DFT results

- C (space group Fd-3m), Na on C's site, neutral, 3 unpaired electrons, 1e20 defects/cm³: HSE06 (partly with r²SCAN force constants) + T-matrix and Boltzmann transport (remark: the same calculation in r2SCAN missed its lab check; leaves out scattering by the defect's spin or reorientation; from a small supercell, whose images affect the defect strongly; rough, as an atom is too loosely held to be harmonic) defect contribution to the mean phonon scattering rate at 4 THz 580 ns⁻¹, defect contribution to the mean phonon scattering rate at 6 THz 9.5 ns⁻¹, defect contribution to the mean phonon scattering rate at 8 THz 14 ns⁻¹, defect contribution to the mean phonon scattering rate at 12 THz 50 ns⁻¹, defect contribution to the mean phonon scattering rate at 16 THz 130 ns⁻¹, defect contribution to the mean phonon scattering rate at 24 THz 120 ns⁻¹
- amorphous In-Ga-Zn oxide (In:Ga:Zn = 3:1:2), In atom (bonded to 6 O; 3.87 Å from the defect) at interstitial H (charge +1; as a hydroxyl; nearest metals Zn at 2.3 Å, Ga at 2.4 Å, Zn at 2.7 Å, In at 2.8 Å and Ga at 2.9 Å): r²SCAN (remark: not checked against measurements; a learned potential made the glass; without the cell's charged background, about 0.2 eV higher per unit of positive charge; with the core hole its sign may differ) initial-state In 1s core-level binding energy shift relative to the In average in the defect-free film 0.89 eV, ΔE_B(In 1s, initial state) with respect to the same site in the defect-free cell 0.01 eV
- gaseous Rh(C2H4)2, name: bis(ethylene)rhodium: ωB97M-V//ωB97X-D3(BJ) (remark: a ground state's spin is unsure) energy change on structural relaxation of the cation after vertical ionization -0.22 eV
- ion-pair dissociation of gaseous Rh(NH3) into Rh⁻ and NH3⁺ by electron impact: CCSD(T)//ωB97X-D3(BJ) (remark: not checked against measurements; spin-contaminated; an atom's spin-orbit lowering may be too small) thermodynamic threshold energy at 0 K 9.83 eV
- one Ti atom on free-standing monolayer GaS with one S vacancy in the upper face: r²SCAN+rVV10 (remark: not checked against measurements; a trap on the path costs more to leave; from below, a trap on the path costs more to leave; leaving the opening costs more) energy barrier for penetration through the sheet from above, measured from the landing site 1.49 eV, ΔE‡ for upward passage through the sheet, relative to the landing site on the lower face 0.38 eV
- amorphous Si3N4 with surface densities of 4.3 NH2 and 4.3 NH per nm², tetrakis(dimethylamido)hafnium adsorbed on a full inhibitor layer of acetic acid (bound by AcOH + NH2* → C2H3O2* + NH3; 4.3 per nm²), lateral cell area: 1.16 nm²: HSE06-D3(BJ)//r²SCAN+rVV10 (remark: not checked against measurements; one patch of a glass that a learned potential made; the slab has a lower form) adsorption energy for molecular (undissociated) adsorption, negative if favorable -0.83 eV
- TaN (space group #189), interstitial fluorine diffusion, via kick-out of N by F, at the rate-limiting saddle point for 3D diffusion, F coordinated by 4 Ta and 4 N, host N off-lattice: r²SCAN (remark: rough, from a coarse k-mesh) Ω_rel 11.5 Å3
- gas-phase dissociative ionization e⁻ + MoCl2(NCMe)2 → MoCl(NCMe)2 + Cl⁺ + 2 e⁻, NCMe: acetonitrile: B2GP-PLYP-D3(BJ)//ωB97X-D3(BJ) (remark: not checked against measurements) thermodynamic threshold energy at 0 K 17.53 eV
- Si2ON2 (space group #36), arsenic-for-oxygen substitution: HSE06 nearest-neighbour As–Si distance, charge state 0 2.23 Å, Δr(As) from the lattice site, q = 0 1.02 Å, nearest-neighbour As–Si distance, charge state -1 2.19 Å, Δr(As) from the lattice site, q = -1 1.03 Å
- CH2CNC* + O* -> CHCNC* + OH* on Ru (10-15): RPBE//rev-vdW-DF2 activation energy relative to the separately adsorbed reactants 2.19 eV
- gas-phase reaction ZrCl3(NiPr2) → ZrHCl3 + iPrN=CMe2: ωB97M(2)//PBE0-D3(BJ) (remark: not checked against measurements; the saddle lies below the separated products) single-step enthalpy barrier at 298 K 171.2 kJ/mol
- gas-phase reaction HfI4 + H2S → HfI3(SH) + HI: transition-state theory on ωB97M(2)//PBE0-D3(BJ) (remark: not checked against measurements; the barrier from the reactants' complex may be much higher) log10 of the pseudo-first-order rate constant in s⁻¹ at 100 Pa of co-reactant and 200 °C -5.2, log10 of the pseudo-first-order rate constant in s⁻¹ at 100 Pa of co-reactant and 300 °C -3.7, log10 of the pseudo-first-order rate constant in s⁻¹ at 100 Pa of co-reactant and 400 °C -2.6